Simulation summary

Compound  Method  Remark  Activation energy for migration of the S–vacancy pair on Rh sites along [1-10] [eV]  Activation energy for migration of the S–vacancy pair on Rh sites along [11-4] [eV]  S interstitial(cy) migration barrier along [1-10] [eV]
diffusion of sulfur atoms along the Σ9 coincidence-site-lattice symmetric tilt boundary (221)[1-10] in fcc rhodium  GGA-PBEsol  the same calculation in r2SCAN missed its lab check  0.91  1.57  0.77